When wurtzite AlN with 4.17% B and 4.17% Lu on the cation sublattice (stress-free, one quasi-random Al44B2Lu2N48 cell) is calculated with r²SCAN (remark: the same calculation in r2SCAN+rVV10 missed its lab check), the piezoelectric coupling coefficient k_t^2 is 6.5 %.
We ran PBEsol on wurtzite GaN with 16.7% Mg and 16.7% Zr on the cation sublattice ((0001) film at +2% biaxial strain, one quasi-random Ga32Mg8Zr8N48 cell) (remark: not checked against measurements) and found that its piezoelectric coupling coefficient k_t^2 is 18.3 %.
We ran r²SCAN on wurtzite-type ZnO ((0001) film at -2% biaxial strain) (remark: not checked against measurements) and found that its piezoelectric coupling coefficient k_t^2 is 4.8 %.
We ran r²SCAN+rVV10 on wurtzite-structure AlN with 33.3% of its cation sites occupied by Gd ((0001) film at +2% biaxial strain, one quasi-random Al32Gd16N48 cell) (remark: this method missed its lab check) and found that its piezoelectric coupling coefficient k_t^2 is 13.6 %.